surface-bound CO on the Si-terminated (112) plane of tetragonal-phase WSi2, cell cross-section 1.24 nm^2 by optB88-vdW//rev-vdW-DF2 (remark: not checked against measurements) → mean adsorption energy (per adsorbate, negative for favorable adsorption) at a surface density of 0.8 nm⁻² -0.82 eV
amorphous HfO2 surface with an OH density of 6.7 nm⁻², reaction O-H* + SiMe2(nBu)(NMe2) → O-SiMe2(nBu)* + HNMe2 (SiMe2(nBu)(NMe2) = butyl(dimethylamino)dimethylsilane), 10 Pa gas pressure, 1.19 nm² cell by transition-state theory on ωB97M-V//r2SCAN+rVV10 (remark: r2SCAN+rVV10 missed its lab check on sticking probabilities; crowded by its periodic images; one patch of a glass that a learned potential made) → log₁₀ of the net reaction rate per surface site (s⁻¹) at 150 °C, side reactions ignored -3.4, log₁₀ of the net reaction rate per surface site (s⁻¹) at 250 °C, side reactions ignored -2.4, log₁₀ of the net reaction rate per surface site (s⁻¹) at 350 °C, side reactions ignored -2.7, log₁₀ of the net reaction rate per surface site (s⁻¹) at 450 °C, side reactions ignored -2.9
reactant complex of the gas-phase oxidative addition Rh(acac)(CO) + H2O → RhH(acac)(OH)(CO), singlet; acac: acetylacetonate by ωB97M-V//ωB97X-D3(BJ) (remark: not checked against measurements) → enthalpy at 298 K with respect to the infinitely separated reactants -99.7 kJ/mol
Cu (copper) (space group Fm-3m), unsupported (110) film with a thickness of 0.76 nm, made, thickness: 6 atomic layers, top-side adsorbate: ordered O at 5.5 atoms/nm², temperature: 300 K, transport direction: [1-10] by PBEsol on rescaled r2SCAN geometries (remark: not checked against measurements) → conductance per unit width in the ballistic limit (Fermi energy shifted by -0.2 eV) 5.39 G₀/nm, conductance per unit width in the ballistic limit (Fermi energy shifted by -0.1 eV) 7.08 G₀/nm, conductance per unit width in the ballistic limit (Fermi energy shifted by +0.1 eV) 6.48 G₀/nm, conductance per unit width in the ballistic limit (Fermi energy shifted by +0.2 eV) 6.64 G₀/nm
bare Mo(110), ordered monolayer of the thiol C11H24S (R-SH → RS* + ½ H2, R = undecyl) by BEEF-vdW on rev-vdW-DF2 geometries (remark: not checked against measurements; a small difference, which magnifies errors) → reaction energy per additional molecule as coverage goes from 3.58 to 4.09 nm⁻² (negative if favourable) -2.3 eV, reaction energy per additional molecule as coverage goes from 4.09 to 4.77 nm⁻² (negative if favourable) -2.6 eV
amorphous Al2O3 surface with an OH density of 7.2 nm⁻², reaction C3H9OSi* + H* → C3H10OSi at a full inhibitor layer of hexamethyldisilazane (bound by SiMe3(NHSiMe3) + H* → SiC3H9* + SiC3H11N; 2.7 per nm²), simulation cell cross-section 1.11 nm² by transition-state theory on r2SCAN+rVV10 (remark: this method missed its lab check on layers' densities and losses; one patch of a glass that a learned potential made; the slab has a lower form) → Ea(forward, 250 °C) in the Arrhenius rate law 0.36 eV, log₁₀(Af/s⁻¹) at 250 °C 13.0, common logarithm of the forward-reaction rate coefficient in s⁻¹ at 250 °C 9.5, log10 of the backward rate constant (s⁻¹) at 250 °C 12.4, Arrhenius activation energy for product desorption into the gas phase at 250 °C 0.99 eV, log10 A (s⁻¹) for desorption of the gaseous product at 250 °C 18.7
ThMn12-type titanium beryllide, r2SCAN-relaxed structure by LAK → specific Sharvin conductance, (001) plane 0.798 ×10¹⁵ S/m², specific Sharvin conductance, (100) plane 0.476 ×10¹⁵ S/m², specific Sharvin conductance, (110) plane 0.503 ×10¹⁵ S/m², specific Sharvin conductance, (101) plane 0.741 ×10¹⁵ S/m², specific Sharvin conductance, (111) plane 0.707 ×10¹⁵ S/m²
hydroxylated (-111) face of monoclinic-phase ZrO2 with bridge-bonded OH at an areal density of 4.5 nm⁻², band of the bend of OH bonded to two Zr (the higher in wavenumber of 2 such; 2 modes per cell) at the reacting site after the step O-H* + HfCl4 → O-HfCl3* + HCl, supercell cross-section 1.3 nm² by r2SCAN+rVV10 (remark: not checked against measurements; the product may have lower forms) → IR band intensity per simulation cell (electric field along the surface normal) 4.2 km/mol
diamond-cubic germanium, substitutional Hf dopant (Hf_Ge), ground-state configuration in each charge state by HSE06 hybrid DFT → formation energy relative to the unstrained crystal at -1.5% hydrostatic volume strain, defect charge 0 104 meV, formation energy relative to the unstrained crystal at +1.5% hydrostatic volume strain, defect charge 0 -101 meV, change in defect formation energy at -2% biaxial strain in the (001) plane for charge state 0 156 meV, change in defect formation energy at +2% biaxial strain in the (001) plane for charge state 0 -192 meV, ΔE^f (q = 0, σ ∥ [110], ε = -1%) 39 meV, ΔE^f (q = 0, σ ∥ [110], ε = +1%) -48 meV
α-quartz germanium dioxide, N incorporated on the O sublattice (N_O), charge +1, spin 1, about C1 symmetry, nucleus: O with 2 Ge at 1.73 to 1.76 Å, 2.65 Å from the atom with the most spin by DD-PBE0 on HSE06 geometries (remark: a lower, rearranged state exists) → isotropic ¹⁷O HFCC -10.8 MHz, ¹⁷O axial hyperfine parameter b with A∥ = a + 2b -2.97 MHz, nuclear quadrupole coupling constant of ¹⁷O -7.52 MHz, atomic spin population (Voronoi partitioning) 0.034 electrons
sinoite (disilicon dinitride oxide), Cu incorporated on the Si sublattice (Cu_Si), charge -2, spin 1/2, about C1 symmetry, nucleus: O with 1 Si at 1.57 Å and 1 Cu at 1.85 Å, 1.85 Å from the atom with the most spin by PBEsol on HSE06 geometries → isotropic ¹⁷O HFCC -29.3 MHz, ¹⁷O axial hyperfine parameter b with A∥ = a + 2b -14.3 MHz, nuclear quadrupole coupling constant of ¹⁷O -3.00 MHz, atomic spin population (Voronoi partitioning) 0.087 electrons
Al-terminated L10 TiAl(001) with a flat, clean surface, smallest surface unit cell by r2SCAN meta-GGA → relaxation of the surface layer spacing d12 (positive if it expands) -7.4 %
reaction intermediate for Si–O bond cleavage by NH2O⁻ in the SiO2 cluster model Si(OH)2F-OSiH3 in aqueous solution, 3 further explicit waters, etchant at 1 mol/L, associative path; at this point: adduct by B3LYP-D4/C-PCM → Si–O distance to the leaving group 1.668 Å
clean (0001) surface of ruthenium, surface Ru atom (bonded to 9 Ru, and to Si of the adsorbate; 0.1 Å below the adsorbate-free surface's top heavy atom) beside reacted Si2Cl6 (split into ClSi (on Ru), 3 × Cl (on Ru) and Cl2Si (on Ru)), θ = 0.99 nm⁻² by PBEsol ΔSCF on r2SCAN+rVV10 geometries (remark: its lab check passed, but had no case like this; other products may be lower) → Ru 3d5/2 XPS peak position on a Fermi-referenced binding-energy scale calibrated with one measured line 279.59 eV, ruthenium 3d5/2 core-electron binding energy shift (ΔCEBE) from the same level in the substrate -0.40 eV
neutral P atom interacting with a neutral K atom in vacuum, lowest electronic state found, relative to the separated-atom limit by scalar-relativistic ωB97M-V (remark: not checked against measurements) → pair potential V(r) at r = 1.6 Å 6.832 eV, pair potential V(r) at r = 1.8 Å 3.249 eV, pair potential V(r) at r = 2 Å 1.478 eV, pair potential V(r) at r = 2.2 Å 0.331 eV, pair potential V(r) at r = 2.4 Å -0.576 eV, pair potential V(r) at r = 2.6 Å -1.063 eV
clean Si(001)-2×1, reaction NH3(g) → NH2* + H* (dissociative adsorption; NH2 goes to the Si atom and H to the Ge atom) at neighbouring atoms of two dimers in one row (bare Si and bare Ge), 2.36 nm² cell by transition-state theory on RPBE//r2SCAN+rVV10 (remark: r2SCAN+rVV10 missed its lab check on barriers; a state with two lone dangling bonds may have a lower, spin-polarized form; the adsorbed state is at another site) → log k (base 10, s⁻¹) referenced to the adsorbed state, T = 400 °C 5.0, log k (base 10, s⁻¹) referenced to the adsorbed state, T = 600 °C 6.7, log k (base 10, s⁻¹) referenced to the adsorbed state, T = 800 °C 7.8, log k (base 10, s⁻¹) referenced to the adsorbed state, T = 1000 °C 8.5
amorphous WO3, OH coverage 4.1 nm⁻² (native WOx model), reaction O-H* + Ru(EtCp)2 → O-Ru(EtCp)* + EtCpH (Ru(EtCp)2 = bis(ethylcyclopentadienyl)ruthenium) at a full inhibitor layer of bis(dimethylamino)dimethylsilane (bound by SiMe2(NMe2)2 + 2 H* → SiC4H13N* + C2H7N; 2.0 per nm²), less one molecule per cell,, 10 Pa gas pressure, 1.46 nm² cell by transition-state theory on r2SCAN+rVV10 (remark: not checked against measurements; from a constrained structure, not a true saddle; one patch of a glass that a learned potential made; with estimated vibrations) → log₁₀ of the net reaction rate per surface site (s⁻¹) at 150 °C, side reactions ignored -11.3, log₁₀ of the net reaction rate per surface site (s⁻¹) at 250 °C, side reactions ignored -9.4, log₁₀ of the net reaction rate per surface site (s⁻¹) at 350 °C, side reactions ignored -8.1
AlH2F on Ir(111) by rev-vdW-DF2 (remark: a bond is so stretched that an adsorbate may be little more than its pieces) → adsorption-induced change in zero-point energy 0.07 eV, net QTAIM charge on the adsorbate 1.06 e, change in work function due to adsorption of one adsorbate per 1.03 nm² 0.19 eV, maximum harmonic vibrational wavenumber of the adsorbate 2012 cm-1
c-indium oxide, Co incorporated on the In sublattice (Co_In), S6 site of the In sublattice, no net charge, 1x10^20 defects per cm^3 by r2SCAN + T-matrix and Boltzmann transport (remark: this method missed its lab check) → lattice thermal conductivity suppression (1 − κL/κL,0) at 300 K 5.2 %, additional thermal resistivity at 300 K 4.1 m K/kW
an isolated pair of neutral S and Pd atoms, lowest electronic state found, spin-unrestricted by scalar-relativistic r2SCAN → number of spin-up minus spin-down electrons with the atoms 0.7 Å apart 0.00, number of spin-up minus spin-down electrons with the atoms 0.8 Å apart 0.00, number of spin-up minus spin-down electrons with the atoms 0.9 Å apart 2, number of spin-up minus spin-down electrons with the atoms 1 Å apart 2, number of spin-up minus spin-down electrons with the atoms 1.1 Å apart 2, number of spin-up minus spin-down electrons with the atoms 1.2 Å apart 2
diamond cubic silicon (space group Fd-3m), substitutional Pt dopant paired with a substitutional Al dopant (Pt_Si–Al_Si), charge -1, atom: Si with 3 Si at 2.31 to 2.36 Å and 1 Pt at 2.33 Å, 2.3 Å from the defect by HSE06 ΔSCF on r2SCAN geometries (remark: such values missed their lab check; the ground state's spin is unsure; one k-point can split like atoms by about 0.3 eV; the frozen core may make Si's shifts 10 to 20% too large) → binding-energy shift of the Si 2p photoemission peak from its position in the defect-free material -0.90 eV
gas-phase dissociation Hf(NEt2)⁺ → Hf⁺ + NEt2 by ωB97M-V//ωB97X-D3(BJ) (remark: not checked against measurements; spin-contaminated; an atom's spin-orbit lowering may be too small) → E_diss at 0 K 4.52 eV
amorphous HfF4, reaction Hf* + 4 F* + Al(CH3)3(g) → Hf vacancy + HfF3(CH3)(g) + AlF(CH3)2(g) at a top Hf atom (originally bonded to 6 F), 1.39 nm^2 surface supercell by HSE06-D3(BJ)//r2SCAN+rVV10 (remark: r2SCAN+rVV10 missed its lab check on which materials etch; one site of one small amorphous model) → overall reaction energy, normalized per atom removed 2.83 eV
gas-phase reaction Co(Me-amd)2 → CoH(Me-amd) + CH3NC(CH3)NCH2, Me-amd: N,N'-dimethylacetamidinate by transition-state theory on ωB97M-V with Lindemann falloff (remark: this method missed its lab check on main-group rates; the saddle lies below the separated products; a ground state's spin is unsure; a bond opens before this saddle, over an unknown barrier) → log10(k_max / s⁻¹) at 300 °C in 100 Pa N2, with k_max an upper bound on the rate constant -3.9
neutral H atom interacting with a neutral Lu atom in vacuum, energy: CM frame, scattering: classical, potential: repulsive part, state: lowest found by scalar-relativistic CCSD(T) (remark: not checked against measurements) → cross section for momentum transfer at an energy of 100 eV 1.15 Å², cross section for momentum transfer at an energy of 300 eV 0.562 Å², cross section for momentum transfer at an energy of 1000 eV 0.220 Å², cross section for momentum transfer at an energy of 3000 eV 0.0814 Å²
gaseous AlMe(dmae), name: (2-dimethylaminoethoxo)(methyl)aluminium by ωB97M-V//ωB97X-D3(BJ) → energy of the relaxed cation relative to the cation at the neutral geometry -1.15 eV, energy change of the anion on relaxation from the neutral geometry -0.37 eV
monoclinic (P21/c) Hf0.5Zr0.5O2 with La on 6.25% of the cation sites and P on 6.25% of the cation sites, stress-free, one quasi-random Hf14Zr14La2P2O64 cell by r2SCAN+rVV10 → average Born effective charge of La 4.31 e, average Born effective charge of Hf 5.15 e, average Born effective charge of Zr 5.24 e, average Born effective charge of P 4.08 e, average Born effective charge of O -2.53 e
neutral Kr atom interacting with a neutral Lu atom in vacuum, energetically lowest electronic state obtained by scalar-relativistic r2SCAN → energy gap between the two lowest electronic configurations found at 1.2 Å 0.79 eV, energy gap between the two lowest electronic configurations found at 1.3 Å 0.21 eV, energy gap between the two lowest electronic configurations found at 1.4 Å 0.67 eV, energy gap between the two lowest electronic configurations found at 1.5 Å 0.62 eV, energy gap between the two lowest electronic configurations found at 1.6 Å 0.45 eV, energy gap between the two lowest electronic configurations found at 1.8 Å 0.25 eV
Y–Sc co-doped polar o-phase HfO2 (Pca2_1) with Y on 6.25% and Sc on 6.25% of cation sites, compensated by vacancies on 3.12% of O sites, zero stress, single Hf28Y2Sc2O62 SQS, homogeneous polarization switching via Pbcm, O ions crossing the cation planes by DFT-LDA (remark: the same calculation in r2SCAN+rVV10 missed its lab check; real films switch at far lower fields) → Ec (intrinsic, max. path slope, forward) 20.2 MV/cm, intrinsic coercive field for backward switching, from the steepest slope of the energy path 22.4 MV/cm
reactant adduct in the vapor-phase ligand-exchange step ZrCl4 + Zn(C2H5)2 → Zr(C2H5)Cl3 + Zn(C2H5)Cl, calculated as a singlet by r2SCAN-D4//ωB97X-D3(BJ) (remark: not checked against measurements) → enthalpy at 298 K with respect to the infinitely separated reactants -24.2 kJ/mol
gas-phase dissociative ionization e⁻ + ZnH(NEt2) → Zn(NEt2) + H⁺ + 2 e⁻ by CCSD(T)//ωB97X-D3(BJ) (remark: not checked against measurements) → thermodynamic threshold (T = 0 K) 17.14 eV
reaction MoOCl4(g) + 5/3 Si3H8(g) → MoSi2(s) + 2 SiCl2(g) + SiO(g) + 20/3 H2(g) by RPBE//rev-vdW-DF2 (remark: this method missed its lab check, putting depositions too far uphill) → ΔE_elec of reaction 0.14 eV, reaction free energy at 200 °C with each gas at 1 bar -4.09 eV, reaction free energy at 300 °C with each gas at 1 bar -4.88 eV, reaction free energy at 400 °C with each gas at 1 bar -5.67 eV